r2SCAN run on rhodium metal (Fm3̄m), free-standing 1.14 nm thick (100) film, 6 atomic layers, with 6.9 N atoms/nm² adsorbed in an ordered layer on the top face, 300 K, current along [011] (remark: not checked against measurements) finished: G_ball/W = 21.1 G₀/nm, specific ballistic conductance Gb/A = 1.43 ×10¹⁵ S/m², bulk-normalized ballistic conductance per area = 0.619, conductivity normalised by its bulk value at the same constant τ = 0.379, ballistic conductance normalized to the clean-film value in the same crystallographic direction = 0.777
RPBE on rescaled r²SCAN geometries run on dinickel silicide (Pnma), free-standing 0.7 nm thick (001) film, 12 atomic layers, both faces Ni-terminated and cut 0.64 Å above the next Si layer, 300 K, current along [100] (remark: not checked against measurements) finished: G_ball/W = 6.11 G₀/nm, specific ballistic conductance Gb/A = 0.662 ×10¹⁵ S/m², bulk-normalized ballistic conductance per area = 1.01, conductivity normalised by its bulk value at the same constant τ = 0.963
RPBE on rescaled r²SCAN geometries run on molybdenum disilicide (I4/mmm), free-standing 1.13 nm thick (110) film, 5 atomic layers, with 5.6 F atoms/nm² adsorbed in an ordered layer on the top face, 300 K, current along [1-10] (remark: not checked against measurements) finished: ballistic electrical conductance per unit width with a rigid -0.2 eV shift of the Fermi level = 6.95 G₀/nm, ballistic electrical conductance per unit width with a rigid -0.1 eV shift of the Fermi level = 4.82 G₀/nm, ballistic electrical conductance per unit width with a rigid +0.1 eV shift of the Fermi level = 3.93 G₀/nm, ballistic electrical conductance per unit width with a rigid +0.2 eV shift of the Fermi level = 4.81 G₀/nm
r2SCAN run on IrAl (Pm3̄m), free-standing 1.06 nm thick (110) film, 5 atomic layers, with 7.9 O atoms/nm² adsorbed in an ordered layer on the top face, 300 K, current along [001] (remark: not checked against measurements) finished: G_ball/W = 10.1 G₀/nm, specific ballistic conductance Gb/A = 0.736 ×10¹⁵ S/m², bulk-normalized ballistic conductance per area = 2.28, conductivity normalised by its bulk value at the same constant τ = 2.37, ballistic conductance normalized to the clean-film value in the same crystallographic direction = 0.931
r2SCAN run on ruthenium (P6₃/mmc), free-standing 1.07 nm thick (0001) film, 5 atomic layers, with 7.9 F atoms/nm² adsorbed in an ordered layer on the top face, 300 K, current along [11-20] (remark: not checked against measurements) finished: ballistic electrical conductance per unit width with a rigid -0.2 eV shift of the Fermi level = 17.3 G₀/nm, ballistic electrical conductance per unit width with a rigid -0.1 eV shift of the Fermi level = 19.0 G₀/nm, ballistic electrical conductance per unit width with a rigid +0.1 eV shift of the Fermi level = 20.1 G₀/nm, ballistic electrical conductance per unit width with a rigid +0.2 eV shift of the Fermi level = 20.2 G₀/nm
r2SCAN run on Cu (Fm-3m), free-standing 1.07 nm thick (100) film, 6 atomic layers, with 7.8 F atoms/nm² adsorbed in an ordered layer on the top face, 300 K, current along [001] (remark: not checked against measurements) finished: G_ball/W = 7.82 G₀/nm, specific ballistic conductance Gb/A = 0.565 ×10¹⁵ S/m², bulk-normalized ballistic conductance per area = 0.510, conductivity normalised by its bulk value at the same constant τ = 0.376, ballistic conductance normalized to the clean-film value in the same crystallographic direction = 0.556
RPBE on rescaled r²SCAN geometries run on W (Im-3m), free-standing 0.9 nm thick (110) film, 4 atomic layers, 300 K, current along [1-1-1] (remark: not checked against measurements) finished: G_ball/W = 15.1 G₀/nm, specific ballistic conductance Gb/A = 1.29 ×10¹⁵ S/m², bulk-normalized ballistic conductance per area = 1.50, conductivity normalised by its bulk value at the same constant τ = 1.19
r2SCAN run on iridium (Fm3̄m), free-standing 0.67 nm thick (111) film, 3 atomic layers, with 7.8 H atoms/nm² adsorbed in an ordered layer on the top face, 300 K, current along [10-1] (remark: not checked against measurements) finished: G_ball/W = 12.9 G₀/nm, specific ballistic conductance Gb/A = 1.50 ×10¹⁵ S/m², bulk-normalized ballistic conductance per area = 0.748, conductivity normalised by its bulk value at the same constant τ = 0.589, ballistic conductance normalized to the clean-film value in the same crystallographic direction = 0.713
RPBE on rescaled r²SCAN geometries run on ruthenium aluminide (Pm3̄m), free-standing 0.42 nm thick (110) film, 2 atomic layers, 300 K, current along [1-10] (remark: not checked against measurements) finished: ballistic electrical conductance per unit width with a rigid -0.2 eV shift of the Fermi level = 5.65 G₀/nm, ballistic electrical conductance per unit width with a rigid -0.1 eV shift of the Fermi level = 6.19 G₀/nm, ballistic electrical conductance per unit width with a rigid +0.1 eV shift of the Fermi level = 4.89 G₀/nm, ballistic electrical conductance per unit width with a rigid +0.2 eV shift of the Fermi level = 4.42 G₀/nm
r2SCAN run on nickel monosilicide (Pnma), free-standing 1.17 nm thick (010) film, 7 atomic layers, with 3.5 O atoms/nm² adsorbed in an ordered layer on the top face, 300 K, current along [100] (remark: not checked against measurements) finished: G_ball/W = 7.06 G₀/nm, specific ballistic conductance Gb/A = 0.469 ×10¹⁵ S/m², bulk-normalized ballistic conductance per area = 0.724, conductivity normalised by its bulk value at the same constant τ = 0.453, ballistic conductance normalized to the clean-film value in the same crystallographic direction = 0.785
PBEsol on rescaled r²SCAN geometries run on molybdenum (Im3̄m), free-standing 0.67 nm thick (110) film, 3 atomic layers, with 7.1 N atoms/nm² adsorbed in an ordered layer on the top face, 300 K, current along [001] (remark: not checked against measurements) finished: G_ball/W = 8.13 G₀/nm, specific ballistic conductance Gb/A = 0.949 ×10¹⁵ S/m², bulk-normalized ballistic conductance per area = 0.723, conductivity normalised by its bulk value at the same constant τ = 0.493, ballistic conductance normalized to the clean-film value in the same crystallographic direction = 0.612
RPBE on rescaled r²SCAN geometries run on silver (Fm3̄m), free-standing 0.41 nm thick (100) film, 2 atomic layers, 300 K, current along [001] (remark: not checked against measurements) finished: ballistic electrical conductance per unit width with a rigid -0.2 eV shift of the Fermi level = 4.97 G₀/nm, ballistic electrical conductance per unit width with a rigid -0.1 eV shift of the Fermi level = 5.09 G₀/nm, ballistic electrical conductance per unit width with a rigid +0.1 eV shift of the Fermi level = 5.30 G₀/nm, ballistic electrical conductance per unit width with a rigid +0.2 eV shift of the Fermi level = 5.40 G₀/nm
r2SCAN run on nickel monoaluminide (Pm3̄m), free-standing 2.23 nm thick (110) film, 11 atomic layers, 300 K, current along [1-10] (remark: not checked against measurements) finished: ballistic electrical conductance per unit width with a rigid -0.2 eV shift of the Fermi level = 25.0 G₀/nm, ballistic electrical conductance per unit width with a rigid -0.1 eV shift of the Fermi level = 25.8 G₀/nm, ballistic electrical conductance per unit width with a rigid +0.1 eV shift of the Fermi level = 25.5 G₀/nm, ballistic electrical conductance per unit width with a rigid +0.2 eV shift of the Fermi level = 25.7 G₀/nm
RPBE on rescaled r²SCAN geometries run on copper dialuminide (I4/mcm), free-standing 1.84 nm thick (110) film, 17 atomic layers, both faces Al-terminated and cut 1.35 Å above the next Al layer, with 4.9 O atoms/nm² adsorbed in an ordered layer on the top face, 300 K, current along [001] (remark: not checked against measurements) finished: ballistic electrical conductance per unit width with a rigid -0.2 eV shift of the Fermi level = 15.6 G₀/nm, ballistic electrical conductance per unit width with a rigid -0.1 eV shift of the Fermi level = 14.6 G₀/nm, ballistic electrical conductance per unit width with a rigid +0.1 eV shift of the Fermi level = 15.3 G₀/nm, ballistic electrical conductance per unit width with a rigid +0.2 eV shift of the Fermi level = 15.3 G₀/nm
PBEsol on rescaled r²SCAN geometries run on TaN (P-6m2), free-standing 1.78 nm thick (10-10) film, 14 atomic layers, unlike faces with the top one Ta-terminated, 300 K, current along [0001] (remark: not checked against measurements) finished: G_ball/W = 7.19 G₀/nm, specific ballistic conductance Gb/A = 0.314 ×10¹⁵ S/m², bulk-normalized ballistic conductance per area = 9.84, conductivity normalised by its bulk value at the same constant τ = 8.85
r2SCAN run on Al3Sc (Pm-3m), free-standing 1.02 nm thick (100) film, 5 atomic layers, both faces Al-terminated, with 6 Cl atoms/nm² adsorbed in an ordered layer on the top face, 300 K, current along [011] (remark: not checked against measurements) finished: G_ball/W = 5.22 G₀/nm, specific ballistic conductance Gb/A = 0.396 ×10¹⁵ S/m², bulk-normalized ballistic conductance per area = 0.693, conductivity normalised by its bulk value at the same constant τ = 0.576, ballistic conductance normalized to the clean-film value in the same crystallographic direction = 0.752
RPBE on rescaled r²SCAN geometries run on molybdenum phosphide (P6̄m2), free-standing 1.11 nm thick (0001) film, 7 atomic layers, both faces Mo-terminated, with 5.5 F atoms/nm² adsorbed in an ordered layer on the top face, 300 K, current along [1-100] (remark: not checked against measurements; functionals differ widely on its moments) finished: ballistic electrical conductance per unit width with a rigid -0.2 eV shift of the Fermi level = 9.81 G₀/nm, ballistic electrical conductance per unit width with a rigid -0.1 eV shift of the Fermi level = 9.56 G₀/nm, ballistic electrical conductance per unit width with a rigid +0.1 eV shift of the Fermi level = 7.96 G₀/nm, ballistic electrical conductance per unit width with a rigid +0.2 eV shift of the Fermi level = 7.77 G₀/nm
PBEsol + non-self-consistent spin-orbit coupling on rescaled r²SCAN geometries run on gold (Fm3̄m), free-standing 0.73 nm thick (110) film, 5 atomic layers, 300 K, current along [001] (remark: not checked against measurements) finished: G_ball/W = 6.49 G₀/nm, specific ballistic conductance Gb/A = 0.696 ×10¹⁵ S/m², bulk-normalized ballistic conductance per area = 0.788, conductivity normalised by its bulk value at the same constant τ = 0.619
PBEsol + non-self-consistent spin-orbit coupling on rescaled r²SCAN geometries run on tantalum (Im3̄m), free-standing 0.67 nm thick (111) film, 7 atomic layers, 300 K, current along [10-1] (remark: not checked against measurements; functionals differ widely on its moments) finished: G_ball/W = 5.60 G₀/nm, specific ballistic conductance Gb/A = 0.654 ×10¹⁵ S/m², bulk-normalized ballistic conductance per area = 0.363, conductivity normalised by its bulk value at the same constant τ = 0.161
RPBE on rescaled r²SCAN geometries run on nickel disilicide (Fm3̄m), free-standing 4.04 nm thick (111) film, 39 atomic layers, both faces Si-terminated and cut 0.78 Å above the next Ni layer, 300 K, current along [1-21] (remark: not checked against measurements) finished: ballistic electrical conductance per unit width with a rigid -0.2 eV shift of the Fermi level = 23.5 G₀/nm, ballistic electrical conductance per unit width with a rigid -0.1 eV shift of the Fermi level = 25.2 G₀/nm, ballistic electrical conductance per unit width with a rigid +0.1 eV shift of the Fermi level = 28.8 G₀/nm, ballistic electrical conductance per unit width with a rigid +0.2 eV shift of the Fermi level = 30.2 G₀/nm
RPBE on rescaled r²SCAN geometries run on niobium arsenide (I4₁md), free-standing 1.18 nm thick (001) film, 8 atomic layers, unlike faces with the top one Nb-terminated, with 8.3 N atoms/nm² adsorbed in an ordered layer on the top face, 300 K, current along the more conductive in-plane <100> axis (remark: not checked against measurements) finished: G_ball/W = 6.50 G₀/nm, specific ballistic conductance Gb/A = 0.424 ×10¹⁵ S/m², bulk-normalized ballistic conductance per area = 7.93, conductivity normalised by its bulk value at the same constant τ = 5.96, ballistic conductance normalized to the clean-film value in the same crystallographic direction = 1.36
PBEsol on rescaled r²SCAN geometries run on tungsten disilicide (I4/mmm), free-standing 1.14 nm thick (110) film, 5 atomic layers, 300 K, current along [1-10] (remark: not checked against measurements) finished: G_ball/W = 6.94 G₀/nm, specific ballistic conductance Gb/A = 0.474 ×10¹⁵ S/m², bulk-normalized ballistic conductance per area = 3.45, conductivity normalised by its bulk value at the same constant τ = 1.95
PBEsol on rescaled r²SCAN geometries run on tungsten carbide (P6̄m2), free-standing 1.85 nm thick (0001) film, 13 atomic layers, both faces W-terminated, 300 K, current along [11-20] (remark: not checked against measurements) finished: G_ball/W = 8.86 G₀/nm, specific ballistic conductance Gb/A = 0.373 ×10¹⁵ S/m², bulk-normalized ballistic conductance per area = 1.23, conductivity normalised by its bulk value at the same constant τ = 1.25
r²SCAN on rescaled PBEsol geometries run on CoAl (Pm-3m), free-standing 0.8 nm thick (110) film, 4 atomic layers, with 8.9 N atoms/nm² adsorbed in an ordered layer on the top face, 300 K, current along [001] (remark: not checked against measurements) finished: G_ball/W = 5.71 G₀/nm, specific ballistic conductance Gb/A = 0.555 ×10¹⁵ S/m², bulk-normalized ballistic conductance per area = 1.33, conductivity normalised by its bulk value at the same constant τ = 0.734, ballistic conductance normalized to the clean-film value in the same crystallographic direction = 0.630